{"compound": "Hf2Zr3NbN6", "space_group": "P4mm", "system": "C substituting for N (next to 1 Hf and 5 Zr), 16.7% C", "method": "WC", "density of states N(E) averaged over approximately EF ± 0.4 eV [states/eV per atom]": 0.292}
{"compound": "Cu2Ge3O8", "space_group": "C2/m", "system": "(100) surface, 9.6 Å film", "method": "HISS", "remark": "not the ground state", "largest atomic spin magnetic moment [μB]": 0.815}
{"compound": "BaH2Cu3V2O10", "space_group": "C2/m, #12", "method": "TPSSh", "remark": "not the ground state; doubtful", "theoretical maximum gap around the Fermi energy [eV]": 1.659}
{"compound": "Ti3Ru", "space_group": "Immm", "system": "(010) surface, 6.7 Å film", "method": "rMS-RPBEl", "remark": "doubtful: it includes the strain energy of another functional's geometry", "γ_surf [J/m²]": 2.2}
{"compound": "Nb4Ru5Ni", "space_group": "C2/m, #12", "method": "PET-OMat-S (machine-learned potential)", "K0 [GPa]": 228}
{"compound": "Ge11C", "space_group": "C2", "system": "Al substituting for Ge (site 6 of 6), 1 in 22", "method": "HSE06 hybrid DFT", "remark": "doubtful: it includes the strain energy of another functional's geometry", "substitution energy [eV]": -0.2}
{"compound": "Zr3Fe2Cu2P4", "space_group": "P-3m1", "system": "Ta substituting for Zr (next to 6 Cu and 6 P), 1 in 9", "method": "PBEsol+DMFT", "largest screened d-shell local moment in the paramagnetic phase [μB]": 0.319, "largest instantaneous d-shell magnetic moment [μB]": 1.734}
{"compound": "RuH", "space_group": "Fm-3m", "system": "Mn substituting for Ru, 1 in 16", "method": "GGA-PBEsol", "density of states N(E) averaged over approximately EF ± 0.4 eV [states/eV per atom]": 0.589, "spin polarization P close to the Fermi level [%]": 3.45, "M_tot per cell [μB]": 1.75, "largest atomic spin magnetic moment [μB]": 1.969}